Computed values

monoclinic ZrO2 [P21/c], Sc on Zr's site, charge 0, spin 1/2, about C1 symmetry, nucleus: O with 2 Zr at 2.17 to 2.26 Å and 1 Sc at 2.20 Å, with the most spin; HSE06 hybrid DFT (remark: a lower, rearranged state exists); l = 1 component of the spin population in the atom's PAW sphere: 0.669 electrons
α-quartz GeO2, Al substituting for Ge next to F substituting for O (Al_Ge–F_O), charge -1, spin 1/2, about C1 symmetry, nucleus: O with 2 Ge at 1.73 to 1.79 Å, 1.79 Å from the atom with the most spin, the higher in isotropic coupling's size of 2 such; HSE06 hybrid DFT (remark: this charge is never the stable one); l = 1 component of the spin population in the atom's PAW sphere: 0.108 electrons
h-BN [P63/mmc], Be on B's site next to Be on B's site, at the measured lattice, charge -1, spin 1/2, about C2 symmetry, nucleus: Be with 3 N at 1.55 to 1.58 Å, part of the defect, 1.58 Å from the atom with the most spin, mean of 2 alike; HSE06 hybrid DFT; l = 1 component of the spin population in the atom's PAW sphere: 0.011 electrons
α-quartz SiO2 [P3_221, #154], Zr substituting for Si next to a native O interstitial (Zr_Si–O_i), charge -1, spin 1/2, about C1 symmetry, nucleus: O with 2 Si at 1.59 to 1.62 Å, 2.57 Å from the atom with the most spin; HSE06 hybrid DFT; l = 1 component of the spin population in the atom's PAW sphere: 0.013 electrons
hafnon (HfSiO4), F substituting for O next to N substituting for O (F_O–N_O), charge +1, spin 1/2, about Cs symmetry, nucleus: O with 1 Si at 1.63 Å and 2 Hf at 2.10 to 2.32 Å, 2.96 Å from the atom with the most spin, mean of 2 alike; HSE06 hybrid DFT; l = 1 component of the spin population in the atom's PAW sphere: 0.009 electrons
GaN, P substituting for N next to P substituting for N (P_N–P_N), charge +1, spin 1/2, about Cs symmetry, nucleus: N with 4 Ga at 1.92 to 1.96 Å, 3.3 Å from the atom with the most spin, mean of 2 alike; HSE06 hybrid DFT (remark: this charge is never the stable one); l = 1 component of the spin population in the atom's PAW sphere: 0.041 electrons
monoclinic Ga2O3, Ca substituting for Ga next to Zr substituting for Ga (Ca_Ga–Zr_Ga), charge +1, spin 1/2, on the Ga site with 6 O at a mean 2.00 Å and the Ga site with 6 O at a mean 2.00 Å, about C1 symmetry, nucleus: O with 2 Ga at 1.91 to 2.07 Å and 1 Ca at 2.29 Å, with the most spin; HSE06 hybrid DFT; l = 1 component of the spin population in the atom's PAW sphere: 0.673 electrons
monoclinic HfO2, Pd substituting for Hf (Pd_Hf), charge -3, spin 1/2, about C1 symmetry, nucleus: O with 2 Hf at 1.95 to 2.02 Å and 1 Pd at 2.15 Å, 2.15 Å from the atom with the most spin; HSE06 hybrid DFT; l = 1 component of the spin population in the atom's PAW sphere: 0.036 electrons
θ-Al2O3, F substituting for O next to Mg substituting for Al (F_O–Mg_Al), charge +1, spin 1/2, on the O site with 3 Al at a mean 1.83 Å and the Al site with 6 O at a mean 1.93 Å, about C1 symmetry, nucleus: O with 3 Al at 1.77 to 1.87 Å, 2.63 Å from the atom with the most spin; HSE06 hybrid DFT (remark: HSE06, which gave the structure, may spread the hole too far); l = 1 component of the spin population in the atom's PAW sphere: 0.052 electrons
ZnO, Ag substituting for Zn next to Mg substituting for Zn (Ag_Zn–Mg_Zn), charge 0, spin 1/2, about C1 symmetry, nucleus: O with 3 Zn at 1.94 to 1.99 Å and 1 Ag at 2.08 Å, 2.08 Å from the atom with the most spin; HSE06 hybrid DFT; l = 1 component of the spin population in the atom's PAW sphere: 0.140 electrons
cubic Y2O3 [Ia-3, #206], Ge substituting for Y next to an O vacancy (Ge_Y–V_O), charge 0, spin 1/2, on the Y site with 6 O at a mean 2.28 Å, about C1 symmetry, nucleus: O with 3 Y at 2.14 to 2.23 Å, 3.0 Å from the atom with the most spin; HSE06 hybrid DFT (remark: this charge is never the stable one); l = 1 component of the spin population in the atom's PAW sphere: 0.029 electrons
hexagonal La2O3, Cr substituting for La (Cr_La), charge -1, spin 2, about C1 symmetry, nucleus: O with 1 Cr at 2.11 Å and 5 La at 2.67 to 2.97 Å, 2.11 Å from the atom with the most spin; HSE06 hybrid DFT; l = 1 component of the spin population in the atom's PAW sphere: -0.006 electrons
ordered Hf0.5Zr0.5O2 [Pc, #7], W substituting for Hf next to a Zr vacancy (W_Hf–V_Zr), polar orthorhombic phase, Hf and Zr in alternate (001) planes, charge -1, spin 1/2, about C1 symmetry, nucleus: O with 2 Hf at 2.16 to 2.29 Å, 2 Zr at 2.18 to 2.27 Å and 1 O at 2.22 Å, 2.22 Å from the atom with the most spin; HSE06 hybrid DFT (remark: this charge is never the stable one); l = 1 component of the spin population in the atom's PAW sphere: 0.141 electrons